Calculated properties

* the reaction NH* + O* → OH* + N* on Si-terminated ZrSi2(021) (axes c < a < b): r²SCAN+rVV10//rev-vdW-DF2 (remark: the same calculation in rev-vdW-DF2 missed its lab check) activation barrier from reactants adsorbed at infinite separation 1.19 eV
* Si(100)-(2×1), with one H on each dimer atom, after replacing 6.8 H per nm² by F, reaction H(surface) + HF(g) → F(surface) + H2(g), 1.18 nm² cell: HSE06//r²SCAN+rVV10 (remark: r2SCAN+rVV10 missed its lab check on metals) average ΔE of reaction over the coverage range from zero to the present coverage -0.79 eV, incremental reaction energy, averaged from 5.1 per nm² up to this coverage -0.74 eV
* H-terminated Si(001)-(2×1) under +3.0% biaxial strain, neutral In atom on Si's site, in-plane supercell area 2.51 nm²: RPBE//r²SCAN+rVV10 (remark: r2SCAN+rVV10 missed its lab check) E_seg(9→6), negative = favourable -0.02 eV, segregation energy from the ninth atomic layer to the top atomic layer, with that site's H gone to the gas as ½ H2 (negative if favourable) -0.71 eV
* amorphous Al2O3 with 7.2 OH per 100 Å² of surface, inhibitor layer of bis(dimethylamino)dimethylsilane (bound by SiMe2(NMe2)2 + H* → SiC4H12N* + C2H7N), 1.11 nm² surface unit cell, packing density 0.9 molecules/nm²: r²SCAN+rVV10 (remark: one patch of a glass that a learned potential made; the slab has a lower form) mean Si-O bond length to the surface 1.61 Å, mean net Bader charge of the largest adsorbed fragment per molecule 0.87 e, Δμ_z of the cell relative to the uninhibited surface, with z along the outward normal and positive meaning positive end outward 0.05 e Å
* monoclinic HfO2 (P21/c), C on O's site next to a vacancy of O, charge -1, spin 1/2, on the O site with 4 Hf at a mean 2.20 Å and the O site with 3 Hf at a mean 2.08 Å, about C1 symmetry, nucleus: Hf with 5 O at 2.06 to 2.30 Å and 1 C at 2.09 Å, 3.43 Å from the atom with the most spin: r²SCAN on HSE06 geometries spin density integrated over the atom's Voronoi cell 0.146 electrons
* an interstitial O2 molecule in amorphous In-Ga-Zn oxide (In:Ga:Zn = 3:1:1), mean over sites beside voids: HSE06 (remark: a learned potential made the glass; not checked against measurements, and a related check on crystals missed) (0/2-) level's depth below the conduction band minimum 0.19 eV, (0/1-) level's depth below the conduction band minimum 0.31 eV, (1-/2-) level's depth below the conduction band minimum 0.07 eV
* rhombohedral AlF3, Mo_i defect: r²SCAN with HSE06 band edges (remark: a lower state may be missing; less sure for a partly filled d or f shell; the host's gap may be too narrow) (1+/0) level relative to the valence band maximum 7.42 eV, (1+/0) level's depth below the conduction band minimum 3.09 eV, (0/1-) level relative to the valence band maximum 8.68 eV, (0/1-) level's depth below the conduction band minimum 1.84 eV, (1-/2-) level relative to the valence band maximum 10.20 eV, (1-/2-) level's depth below the conduction band minimum 0.31 eV
* 4-atom tungsten cluster on an unsupported MoS2 monolayer with one out of 16 upper-layer S atoms missing, most stable configuration found, no reaction with the surface: rev-vdW-DF2 (remark: the same calculation in r2SCAN+rVV10 missed its lab check; each separated part has a vacancy of its own; rests on an intact structure that is metastable against reacting with the surface) −E_form per atom of the adsorbed cluster, relative to isolated adatoms (positive = stable) 0.74 eV, E_(N−1) + E_1 − E_N (adsorbed clusters and isolated adatom) 1.46 eV, reaction energy for dissociation into adsorbed fragments of 2 and 2 atoms 1.67 eV